DFT results

compound  space group  theory  relative energy of the rock-salt form [meV per atom]
LiBr  F-43m  r2SCAN  4